compound & space group & system & functional & net magnetic moment μ [Bohr magnetons per atom] \\
\hline
AuRuF$_6$ & P-31c & - & r2SCAN+D3(BJ) & 0.38 \\
MnMg$_2$TeO$_6$ & P1 & uud state & optPBE-vdW & 0.17 \\
U2N3 & P-3m1 & - & OFR2 & 0.60 \\
AgTmSe$_2$ & P-42$_1$m & - & DFT (PBEsol) & 0.47 \\